DFT results

crystal; theory; result
Cmcm Sr3Sn2O7(100) on P42/nmc ZrO2(001); r2SCAN+rVV10 with HSE06 band edges; "valence-band offset (Sr3Sn2O7 minus ZrO2) 0.77 eV; conduction-band offset (Sr3Sn2O7 minus ZrO2) -0.79 eV"
GaAs/AlAs0.9375P0.0625 on GaAs(110); HSE06+SOC; "conduction-band offset (AlAs0.9375P0.0625 minus GaAs) 0.066 eV; valence-band offset (GaAs minus AlAs0.9375P0.0625) 0.615 eV; calculated band gap Eg of GaAs 1.304 eV; calculated band gap Eg of AlAs0.9375P0.0625 1.986 eV"